Ag₃Cu₃AlSn (space group Pm) / PBEsol / density of states within about 0.4 eV of the Fermi energy 0.281 states/eV per atom
HfMoC (space group P3m1), point defect Vac_Hf⁰, 27 atoms/cell / WC (remark: doubtful: the average over energy may be far from the value at the Fermi level itself, and can even change the other way) / density of states within about 0.4 eV of the Fermi energy 0.623 states/eV per atom
LaY₃P₄ (space group I4/mmm) / vdW-DF-C09 / density of states within about 0.4 eV of the Fermi energy 0.132 states/eV per atom
Sn₂CGe (space group P4̄m2), point defect Sb_Ge, 1 out of 8 / PBE+D3 / density of states within about 0.4 eV of the Fermi energy 0.198 states/eV per atom
Hf₈C₅ (space group R3̄m) / PBEsol / density of states within about 0.4 eV of the Fermi energy 0.394 states/eV per atom
SrCu₄As₂ (space group R3̄m) / PBEsol / density of states within about 0.4 eV of the Fermi energy 0.240 states/eV per atom
Mg3ZnSe4 (space group Pm-3m) / PBE+D3 (remark: doubtful) / density of states within about 0.4 eV of the Fermi energy 0.066 states/eV per atom
Nb₂WMoS₈ (space group Pmm2), point defect Ta_Mo, 1 out of 4 / LDA (remark: doubtful) / density of states within about 0.4 eV of the Fermi energy 0.464 states/eV per atom
Pt₃Bi₂S₂ (space group I2₁3), point defect B_S, 1 out of 8 / PBE / density of states within about 0.4 eV of the Fermi energy 0.284 states/eV per atom
Pd₄GeSi (space group P6̄), point defect As_Ge (site 3 of 3), 1 out of 6 / PBE / density of states within about 0.4 eV of the Fermi energy 0.224 states/eV per atom
ScAgGe (space group P31m) / PBEsol / density of states within about 0.4 eV of the Fermi energy 0.253 states/eV per atom
W₂MoCrN₄ (space group P3̄m1) / PBEsol (remark: doubtful) / density of states within about 0.4 eV of the Fermi energy 0.484 states/eV per atom
Mg₄P₂Se (space group P4/mmm), point defect Te_Se, 1 out of 4 / r2SCAN / density of states within about 0.4 eV of the Fermi energy 0.368 states/eV per atom
TaWCN (space group Pmm2), point defect B_C, 1 out of 8 / r2SCAN / density of states within about 0.4 eV of the Fermi energy 0.145 states/eV per atom
NbWSe₃Te (space group Pm), point defect P_Se (site 4 of 6), 16.7% P doping / LDA (VWN) / density of states within about 0.4 eV of the Fermi energy 0.419 states/eV per atom
WSiC2 (space group P3m1), neutral Cu interstitial, 36-atom cell / MS2 / density of states within about 0.4 eV of the Fermi energy 0.298 states/eV per atom
In₄SeS₃ (space group Pm3̄m) / PBEsol / density of states within about 0.4 eV of the Fermi energy 0.442 states/eV per atom / polycrystalline shear modulus in the Voigt-Reuss-Hill approximation 15.01 GPa / VRH Young's modulus 41.76 GPa / Poisson's ratio (Voigt–Reuss–Hill average) 0.391 / longitudinal sound velocity vl (polycrystalline) 3.796 km s⁻¹ / transverse sound velocity vt of the polycrystalline aggregate 1.603 km s⁻¹
RhCuAl₂ (space group P4/mmm), point defect Fe_Rh, 25% Fe doping / r2SCAN / density of states within about 0.4 eV of the Fermi energy 0.320 states/eV per atom / degree of spin polarisation around EF 0.08 % / net spin magnetisation per cell 0.727 μ_B / largest local magnetic moment (spin contribution) 1.283 μ_B
ZrCuSiAs (space group P4/nmm), point defect Ga_Si, 25% Ga doping / rSCAN / density of states within about 0.4 eV of the Fermi energy 0.190 states/eV per atom
Hf₃Nb₃C₅ (space group Cm), point defect B_C (site 1 of 3), 6.67% B doping / PBE / density of states within about 0.4 eV of the Fermi energy 0.313 states/eV per atom
Zr4CN (space group Cmmm) / PBE / density of states within about 0.4 eV of the Fermi energy 0.592 states/eV per atom
TiMoS₄ (space group P6̄m2), point defect Cr_Mo, 1 out of 4 / LDA (remark: doubtful) / density of states within about 0.4 eV of the Fermi energy 0.230 states/eV per atom
RuPd2NiGe2 (space group P-4m2) / PBE (remark: doubtful) / density of states within about 0.4 eV of the Fermi energy 0.749 states/eV per atom
Hf₂CoCu (space group P4/mmm), point defect Hf_Co⁰, 32 atoms/cell / r2SCAN / density of states within about 0.4 eV of the Fermi energy 0.783 states/eV per atom / degree of spin polarisation around EF 9.01 % / net spin magnetisation per cell 5.742 μ_B / largest local magnetic moment (spin contribution) 1.370 μ_B